First-principles data

Compound  Symmetry  Functional  Real part of the dielectric function at 633 nm  Imaginary part of the relative permittivity at 633 nm
NiAuBi4  C2/c  r2SCAN+rVV10  -5.5  28
orthorhombic Ga₃ScCa  Cmcm  r2SCAN meta-GGA  -0.03  16
tetragonal CoMnCaP₂  I4̄m2  r2SCAN meta-GGA  2.3  15
rhombohedral Sn₄Pd₂Ir  R3̄m  r2SCAN meta-GGA  2.3  20
cubic GaRhCoTa  F4̄3m  r2SCAN meta-GGA  23  17
tetragonal Al₄GaCu₃La₂  P4̄m2  r2SCAN meta-GGA  2.1  21
monoclinic tungsten(IV) telluride (WTe₂)  C2/m  r2SCAN+rVV10  13  6.6
cubic perovskite BaGeO3  Pm-3m  r2SCAN meta-GGA  4.5  1.2
rhombohedral Pt₃RhSr₂  R3̄m  r2SCAN meta-GGA  -9.3  19
hexagonal LaGe₃  P6₃/mmc  r2SCAN meta-GGA  1.2  26
hexagonal La₃Te₅  P6₃/mcm  r2SCAN+rVV10  13  3.5
tetragonal CdTi₂  I4/mmm  r2SCAN meta-GGA  0.59  23